DFT results

Q: What does GGA-PBEsol give for intermetallic FeCo9Pt2 (space group P3m1, No. 156)?
A: The bulk modulus is 240 GPa.

Task: estimate the SevenNet-0 (machine-learned potential) result for intermetallic TiMoIr4Ag2 (space group P-4m2, No. 115).
Answer: bulk modulus 239 GPa

Task: estimate the SevenNet-0 (machine-learned potential) result for MgY2SiN4 (space group I-42m).
Answer: bulk modulus 120 GPa

Q: What does PET-OMat-S (machine-learned potential) give for intermetallic SrAuCu4 (space group P-6m2, No. 187)?
A: The bulk modulus is 83 GPa.

Q: What does DFT-LDA give for the potassium tin phosphide KSnP (space group P6_3mc, No. 186)?
A: The bulk modulus is 35 GPa.

Task: estimate the PET-MAD-S 1.6 (machine-learned potential) result for RaLi2GeSe4 (space group I-42m, No. 121).
Answer: bulk modulus 40 GPa

Task: estimate the PET-OMat-S (machine-learned potential) result for intermetallic TaZrCo4Mo2 (space group P-4m2, No. 115).
Answer: bulk modulus 174 GPa

Q: What does PET-OMat-S (machine-learned potential) give for Fe2InTaO6 (space group R3)?
A: The bulk modulus is 158 GPa.

Q: What does GGA-PBEsol give for LaCoSb (space group I41md)?
A: The bulk modulus is 95 GPa.

Q: What does PET-OMat-S (machine-learned potential) give for intermetallic NbAu (space group P4/mmm, No. 123)?
A: The bulk modulus is 174 GPa.

Q: What does GGA-PBEsol give for the zirconium tantalum cobalt silicide ZrTaCoSi2 (space group I-4m2, No. 119)?
A: The bulk modulus is 173 GPa.

Q: What does HSE give for the manganese palladium germanide Mn2Pd3Ge (space group P-3m1, No. 164) (at 6 gigapascals)?
A: The bulk modulus is 165 GPa.

Task: estimate the r²SCAN result for the barium platinum nickel oxide Ba2PtNiO6 (space group Fm-3m, No. 225).
Answer: bulk modulus 141 GPa

Task: estimate the GGA-PBEsol result for intermetallic CoAgRu6 (space group P2/m, No. 10).
Answer: bulk modulus 276 GPa

Task: estimate the SevenNet-l3i5 (machine-learned potential) result for MnTl2SiTe4 (space group I-42m, No. 121).
Answer: bulk modulus 21 GPa

Task: estimate the r²SCAN result for SrCu4Sn (space group F-43m).
Answer: bulk modulus 87 GPa

Task: estimate the BEEF-vdW result for GaS2 (space group P-1).
Answer: bulk modulus 17 GPa

Q: What does MACE-MPA-0 (machine-learned potential) give for NaO2I (space group C2/c, No. 15)?
A: The bulk modulus is 23 GPa.

Q: What does PET-OMat-S (machine-learned potential) give for the cobalt gold indium antimonide CoAuInSb (space group P-1, No. 2)?
A: The bulk modulus is 90 GPa.

Q: What does HSE give for TlBaO6I (space group P312, No. 149)?
A: The bulk modulus is 80 GPa.

Q: What does HSE give for intermetallic RhRu5 (space group Cmmm, No. 65)?
A: The bulk modulus is 348 GPa.

Q: What does PET-OMat-S (machine-learned potential) give for the neptunium phosphide NpP2 (space group P4/nmm, No. 129)?
A: The bulk modulus is 98 GPa.

Task: estimate the HSE result for tetragonal yttrium disilicide.
Answer: bulk modulus 90 GPa

Task: estimate the PET-OMat-S (machine-learned potential) result for Fe7Co3PdNi3 (space group P4mm).
Answer: bulk modulus 167 GPa